Task: estimate the DFT-HSE06 result for MnRuRhGe (F-43m).
Answer: elastic stiffness constant C44 112.5 GPa, largest local magnetic moment (spin contribution) 4.117 Bohr magnetons, Poisson's ratio from the Hill-averaged bulk and shear moduli 0.287, speed of sound (longitudinal, polycrystalline) 5.925 km s⁻¹, S-wave velocity of the polycrystalline material 3.239 km s⁻¹ and Debye characteristic temperature from elastic data 450.6 K

Task: estimate the SevenNet-0 (machine-learned potential) result for zirconium hafnium niobium nitride (ZrHf2NbN4) (P4/mmm).
Answer: elastic stiffness constant C44 57.45 GPa, Poisson's ratio from the Hill-averaged bulk and shear moduli 0.355, speed of sound (longitudinal, polycrystalline) 6.235 km s⁻¹, S-wave velocity of the polycrystalline material 2.954 km s⁻¹ and Debye characteristic temperature from elastic data 435.3 K